First-principles data

1. Ag3AlTe3 (space group P2_1): r2SCAN+rVV10 E_f -0.20 eV/atom
2. Sc3Pd (space group Cmcm): DFT (r2SCAN) E_f -0.46 eV/atom
3. ordered Na0.5Li0.5Te3 (space group P3m1): r2SCAN+rVV10 E_f -0.44 eV/atom
4. BiScSe3 (space group R3m): vdW-DF-cx E_f -1.03 eV/atom
5. V2Mo6MnFe (space group R3m): DFT (r2SCAN) E_f 0.01 eV/atom
6. lead ferrotantalate (Pb2FeTaO6) (space group R3): r2SCAN+U E_f -2.10 eV/atom
7. K11In(PO4)4 (space group P1): r2SCAN+rVV10 E_f -2.36 eV/atom
8. C-type yttrium(III) oxide, no spin: vdW-DF-cx E_f -3.72 eV/atom; vs experiment: Y2O3 (Ia-3): formation enthalpy -3.9 eV/atom (298 K)
9. Cs3VTe4 (space group P2_13): r2SCAN+rVV10 E_f -0.96 eV/atom
10. AgNbO3 (space group R3c): DFT (r2SCAN) E_f -2.08 eV/atom
11. Nb3N4 (space group Pm-3m): DFT (r2SCAN) E_f -1.08 eV/atom
12. Fe7O12 (space group Im-3): DFT (r2SCAN) E_f -1.45 eV/atom
13. BiCuO2 (space group P21/c), no spin: r2SCAN+U E_f -1.01 eV/atom
14. Ti6TaV3O22 (space group P1): r2SCAN+U E_f -2.93 eV/atom
15. Li2PbSnBi5Sb (space group R3m): r2SCAN+rVV10 E_f -0.16 eV/atom
16. CaZnGaSi5As2 (space group P-3m1): DFT (r2SCAN) E_f -0.37 eV/atom